{"formula": "R-3m KErS2(10-11) on Pnma YF3(111), fit 2", "xc": "r2SCAN+rVV10", "W_sep [J/m2]": 1.05, "shortest nearest-neighbour distance across the interface [angstrom]": 2.23, "interface dipole barrier [eV]": -0.349}
{"formula": "monoclinic Ta₂O₅(100) grown on rhombohedral CaMgC₂O₆(101̄1)", "xc": "r2SCAN+rVV10", "W_sep [J/m2]": 0.906, "shortest nearest-neighbour distance across the interface [angstrom]": 2.24, "interface dipole barrier [eV]": 1.39}
{"formula": "orthorhombic Co₂Si(101) grown on rhombohedral Bi₂Te₃(0001)", "xc": "r2SCAN+rVV10", "remark": "this method failed a lab check: work of separation", "W_sep [J/m2]": 1.71}
{"formula": "cubic LaB₆(111) grown on cubic TiN(100)", "xc": "r2SCAN+rVV10", "W_sep [J/m2]": 1.13, "shortest nearest-neighbour distance across the interface [angstrom]": 1.62, "work function of LaB₆ minus that of TiN [eV]": 1.05}
{"formula": "P63/mmc Zr(0001) on Fm-3m Li2Se(111)", "xc": "r2SCAN+rVV10", "remark": "this method failed a lab check: work of separation", "W_sep [J/m2]": 0.781}
{"formula": "fcc Pb(111) grown on cubic PbS(100)", "xc": "r2SCAN+rVV10", "remark": "this method failed a lab check: work of separation", "W_sep [J/m2]": 0.591}
{"formula": "P63/mmc TiSe(10-10) on F-43m YPtSb(110)", "xc": "r2SCAN+rVV10", "remark": "this method failed a lab check: work of separation", "W_sep [J/m2]": 1.44}
{"formula": "trigonal BaMg₂Sb₂(0001) grown on orthorhombic InI(111), fit 2", "xc": "r2SCAN+rVV10", "W_sep [J/m2]": 0.554, "shortest nearest-neighbour distance across the interface [angstrom]": 2.81, "interface dipole barrier [eV]": -0.402}
{"formula": "rutile RuO₂(101) grown on hexagonal Ru(0001)", "xc": "r2SCAN+rVV10", "W_sep [J/m2]": 3.14, "shortest nearest-neighbour distance across the interface [angstrom]": 1.93, "work function of RuO₂ minus that of Ru [eV]": 0.145}
{"formula": "cubic SiGe(110) grown on rhombohedral AlF₃(101̄4)", "xc": "r2SCAN+rVV10", "W_sep [J/m2]": 0.643, "shortest nearest-neighbour distance across the interface [angstrom]": 1.84, "interface dipole barrier [eV]": -1.11}
{"formula": "bcc Nb(100) grown on tetragonal CdZnTe₂(100) [zincblende (110)], fit 3", "xc": "r2SCAN+rVV10", "remark": "this method failed a lab check: work of separation", "W_sep [J/m2]": 2.15}
{"formula": "hexagonal TaB₂(101̄1) grown on cubic ZrO₂(110), fit 2", "xc": "r2SCAN+rVV10", "remark": "this method failed a lab check: work of separation", "W_sep [J/m2]": 1.75}
{"formula": "orthorhombic Co₂Si(100) grown on triclinic HfZrO₄(001) [baddeleyite (001)]", "xc": "r2SCAN+rVV10", "remark": "this method failed a lab check: work of separation", "W_sep [J/m2]": 2.25}
{"formula": "orthorhombic Ta₃S₂(010) grown on D88 Ti₅Si₃(101̄1)", "xc": "r2SCAN+rVV10", "W_sep [J/m2]": 1.72, "shortest nearest-neighbour distance across the interface [angstrom]": 2.23, "work function of Ta₃S₂ minus that of Ti₅Si₃ [eV]": 1.36}
{"formula": "Im-3m Na(110) on Cmcm ZrSi2(021), fit 2", "xc": "r2SCAN+rVV10", "W_sep [J/m2]": 1.29, "shortest nearest-neighbour distance across the interface [angstrom]": 2.83, "work function of Na minus that of ZrSi₂ [eV]": -1.95}
{"formula": "rhombohedral NaHoS₂(101̄4) grown on hexagonal MoSe₂(0001)", "xc": "r2SCAN+rVV10", "W_sep [J/m2]": 0.335, "shortest nearest-neighbour distance across the interface [angstrom]": 3.51, "interface dipole barrier [eV]": -0.0275}